DFT results

1. SrCr2Sb2 (space group P-3m1): HSE12s (remark: without LO-TO splitting) top zone-centre optical mode 193 cm⁻¹
2. Zn4In3HgAl4 (space group I4mm): PET-OMAD-S (machine-learned potential) S-wave velocity of the polycrystalline material 1.726 km s⁻¹, θD from the mean sound velocity 217.2 K